{"formula": "Mg3Bi2S2Cl8", "sg": "C2/m", "xc": "r²SCAN+D3(BJ)", "average distance from the Mg site to its 2 nearest neighbors [Å]": 2.367}
{"formula": "ZnMg2S2Se", "sg": "No. 5", "xc": "PBEsol", "average distance from the Mg site to its 2 nearest neighbors [Å]": 2.567}